At the r2SCAN level, VWTaC3 (space group P3m1) shows a lattice constant a of 3.069 Å, a unit-cell edge length c of 7.481 Å, a density ρ of 12.29 g/cc, a mean nearest-neighbour distance of 2.152 Å and a shortest interatomic distance of 2.124 Å. According to HSE06, Si substituting for O (next to 1 Al and 2 W) in WAlO4 (space group Cmmm) (6.25% Si) (remark: doubtful: the average over energy may be far from the value at the Fermi level itself, and can even change the other way) has an electronic DOS in a window of about ±0.4 eV centered on the Fermi energy of 0.003 states/eV per atom.